Compound & Symmetry & System & Method & Result & lab value \\
\hline
NaLi3S2O8 & C2, no. 5 & - & HSE06 & volume 11.5 Å^3/atom & - \\
I & P41212, no. 92 & - & PBE & theoretical density 4.38 g/cc; signed distance to the hull of all other phases (positive above) 13 meV atom⁻¹; cohesive energy 1.31 eV per atom & I (Cmce): density 4.95 g/cm³ (printed as specific gravity), cohesive energy 1.11 eV per atom (0 K) \\
AgLiCs2Cl6 & I4/mmm, no. 139 & - & r²SCAN+rVV10 & volume 27.1 Å^3/atom & - \\
NiLaO3 & R-3c, no. 167 & - & r2SCAN & calculated minimum vertical gap between the valence and conduction bands 0.86 eV & - \\
LiRuF4 & I41md & - & HSE06 & calculated minimum vertical gap between the valence and conduction bands 2.67 eV & - \\
FeNaO2 & P41212, no. 92 & - & PBEsol+DMFT at 600 K, paramagnetic & maximum DMFT instantaneous local moment √⟨m_z²⟩ 4.69 μ_B; largest PM-state long-lived site magnetic moment along one axis calculated with DMFT 4.7 μ_B; DMFT band gap in the paramagnetic phase 3.9 eV & - \\
V2FeSbO8 & Immm, no. 71 & - & r²SCAN+U & theoretical density 5.40 g/cc; signed distance to the hull of all other phases (positive above) 6 meV atom⁻¹ & - \\
Ta2LiNaO6 & I4/mmm, no. 139 & - & r2SCAN & theoretical density 7.19 g/cc; cohesive energy 6.45 eV per atom & - \\
Hg2RbF6 & Fm-3m, no. 225 & - & r2SCAN & bulk modulus B_0 68 GPa & - \\
rhombohedral FeLaO3 & - & element: Fe & PBEsol+U+V & mean Hubbard parameter U from linear-response calculations 6.21 eV; mean linear-response V (metal–ligand) 0.96 eV; fraction of d character at the top of the valence band in PBEsol+U+V 12 % & - \\
Co(IO3)3 & R-3 & - & r²SCAN+rVV10 & net magnetization 0.00 Bohr magnetons per atom & - \\
HgCu2Br4 & I-42m, no. 121 & - & r²SCAN+rVV10 & volume 26.3 Å^3/atom & - \\
TiZnN2 & P3m1, no. 156 & - & HSE06, on the structure from r²SCAN & high-frequency dielectric constant (HSE06) 8.96 & - \\
HgLuNaF6 & P-3, no. 147 & - & PBE0 & calculated minimum vertical gap between the valence and conduction bands 6.21 eV; calculated E_gap with SO coupling 5.99 eV; theoretical density 7.72 g/cc; signed distance to the hull of all other phases (positive above) 4 meV atom⁻¹ & - \\
PbSc2S4 & Pnma & - & HSEsol & calculated band gap 2.29 eV & - \\
LuFeCo5P4 & Amm2 & - & r2SCAN & calculated band gap 0.00 eV & - \\
Ga2RaCl8 & P422, no. 89 & - & optB86b-vdW & calculated band gap 3.73 eV & - \\
Fe2LiRbO4 & P21, no. 4 & - & r2SCAN & maximum magnetic moment on an individual atom 3.52 μ_B; saturation magnetisation μ_0M_s 0.00 T; energy gain of the FM state over the most stable alternative spin configuration -426 meV per magnetic atom & - \\
Li5ON & R-3m & start: r²SCAN & G₀W₀@r²SCAN & minimum direct G0W0 band gap (r2SCAN starting point) 4.71 eV; difference between the direct and fundamental band gaps (G0W0 from r2SCAN) 0.65 eV & - \\
TlF3 & R-3c, no. 167 & - & r2SCAN & theoretical density 6.92 g/cc; signed distance to the hull of all other phases (positive above) 36 meV atom⁻¹; cohesive energy 3.15 eV per atom & TlF3 (orthorhombic, Pnma): density 8.65 g/cm³ \\
Al2Be2O5 & C2/m, no. 12 & - & a learned potential & E(lowest other structure from search) − E(this crystal) after MLIP-only relaxation of both 52 meV atom⁻¹ & - \\
Zr2OsPtSb2 & I-42d & - & PBE & theoretical density 10.33 g/cc; signed distance to the hull of all other phases (positive above) -117 meV atom⁻¹; cohesive energy 6.08 eV per atom & - \\
Na2Li3(N3)5 & P-1 & - & r2SCAN & net magnetization 0.00 Bohr magnetons per atom & - \\
Sr5Sb3 & P63/mcm, no. 193 & - & PBE & ΔH_f -1.01 eV per atom & - \\